First-principles data

crystal, system, functional, remark, result
COS on the bare tungsten (110) surface, associative (non-dissociative) adsorption at 0.88 nm⁻², r2SCAN+rVV10, "at best metastable, as a reacted form is lower in r2SCAN+rVV10", "min. d(S–W), adsorbate S to surface W 2.44 Å; min. d(O–W), adsorbate O to surface W 2.10 Å; min. d(C–W), adsorbate C to surface W 2.10 Å; largest adsorption-induced change in S-C bond length 0.276 Å; largest adsorption-induced change in C-O bond length 0.214 Å"
H2S adsorbed at the bare WC(0001) surface terminated by W atoms, associative (non-dissociative) adsorption at 1.14 nm⁻², RPBE, "at best metastable, as a reacted form is lower in r2SCAN+rVV10", "min. d(S–W), adsorbate S to surface W 2.49 Å"